DFT results

HSE06 on r²SCAN+rVV10 geometries predicts that ZrO2 in the tetragonal P42/nmc phase with 6.25% tin substitution on the cation sublattice (clamped to the polar phase's (001) plane at -2% biaxial strain, in its own lowest orientation, one quasi-random Zr30Sn2O64 cell) (remark: the same calculation in r2SCAN+rVV10 missed its lab check) has an energy above the polar Pca2_1 film of 22.8 meV per formula unit. r2SCAN predicts that monoclinic (P21/c) HfO2 (clamped to the polar phase's (101) plane at +3% biaxial strain, in its own lowest orientation) (remark: not checked against measurements) has an energy above the polar Pca2_1 film of -61.6 meV per formula unit. HSE06 on r²SCAN+rVV10 geometries predicts that antipolar orthorhombic (Pbca) ZrO2 with Lu on 6.25% of the cation sites and compensating vacancies on 1.56% of the O sites (clamped to the polar phase's (001) plane at 0% biaxial strain, in its own lowest orientation, one quasi-random Zr30Lu2O63 cell) (remark: not checked against measurements) has an energy above the polar Pca2_1 film of -1.8 meV per formula unit. r2SCAN predicts that Hf0.5Zr0.5O2 in the polar orthorhombic Pca2_1 phase (clamped to the polar phase's (011) plane at +2% biaxial strain, in its own lowest orientation, one quasi-random Hf16Zr16O64 cell) (remark: not checked against measurements) has an energy above the polar Pca2_1 film of 0.0 meV per formula unit. r²SCAN+rVV10 gives polar orthorhombic (Pca21) ZrO2 with La on 6.25% of the cation sites and Ta on 6.25% of the cation sites (clamped to the polar phase's (001) plane at +2% biaxial strain, in its own lowest orientation, one quasi-random Zr28La2Ta2O64 cell) (remark: not checked against measurements) an energy above the polar Pca2_1 film of -9.8 meV per formula unit. r²SCAN+rVV10 predicts that tetragonal (P42/nmc) ZrO2 with N on 3.12% of the anion sites and compensating vacancies on 1.56% of the O sites (clamped to the polar phase's (111) plane at +2% biaxial strain, in its own lowest orientation, Zr32O61N2 cell) (remark: this method missed its lab check; the tetragonal cell is distorted, and is tetragonal only on average) has an energy above the polar Pca2_1 film of 3.0 meV per formula unit. r²SCAN+rVV10 predicts that t-phase Hf0.5Zr0.5O2 (P42/nmc) with 3.12% Zn (cation-site basis) and 1.56% compensating O vacancies (O-site basis) (clamped to the polar phase's (111) plane at 0% biaxial strain, in its own lowest orientation, one quasi-random Zr16Hf15ZnO63 cell) (remark: this method missed its lab check) has an energy above the polar Pca2_1 film of 34.3 meV per formula unit.